First-principles data

RhSn<sub>2</sub> (110) (Fm-3m, no. 225), film thickness 11.2 Å by r2SCAN+SOC (remark: doubtful: it includes the strain energy of another functional's geometry) => surface energy per unit area 0.95 J m⁻²